First-principles data

As measured, unstrained PbTiO3 (tetragonal, P4mm) has a highest zone-centre phonon of 794 cm⁻¹ (single crystal, A1(LO3) mode, Raman). At the DFT-PBEsol level, tetragonal PbTiO3 in #99 (under uniaxial strain of +3% in the [110] direction) (remark: doubtful; without LO-TO splitting) shows a highest optical phonon frequency at Γ of 615 cm-1.